DFT results

Within LDA, a Ga substitutional on Cd (site 3 of 3) in monoclinic ordered Cd₀.₆Zn₀.₄S₀.₆Te₀.₄ (space group Cm, No. 8) (1 in 9) (remark: doubtful: the moment doesn't fit the electron count, so bands are partly filled on this k-mesh) is found to have a net spin moment of the cell of 0.680 μB and a largest spin moment on one atom of 0.114 μB.